Calculated properties

Cd2SeTe in Pmc21 was studied in GGA-PBEsol, where its formation energy from the elements equals -0.46 eV atom⁻¹.

NaAgGa2Te4 in No. 82 was studied in WC, where its frequency of the lowest Γ-point optical mode (negative values denote imaginary frequencies) equals 22.00 cm^-1.

Within HISS, BaAl2O4 in No. 5 (-3.6% uniaxial strain along [001]) is found to have a theoretical band gap of 6.85 eV. Measurements on unstrained BaAl2O4 (P63) find a band gap of 5.8 eV (approximate).

Fe3Al2Sn in No. 164 was studied in MACE-MPA-0 (machine-learned potential), where its frequency of the lowest Γ-point optical mode (negative values denote imaginary frequencies) equals 127.9 cm^-1.